{"formula": "amorphous-phase InGaZnO4", "case": "96 O atoms, defect-free, quenched sample 3", "xc": "LAK on r2SCAN geometries", "remark": "such values missed their lab check; a learned potential made the glass", "average magnitude of the ¹⁷O quadrupole coupling constant C_Q over all O atoms [MHz]": 3.55, "site-averaged magnitude of the ¹⁷O NMR quadrupolar coupling C_Q (48 sites with 3 metal atoms in the first coordination shell) [MHz]": 4.69, "site-averaged magnitude of the ¹⁷O NMR quadrupolar coupling C_Q (48 sites with 4 metal atoms in the first coordination shell) [MHz]": 2.42}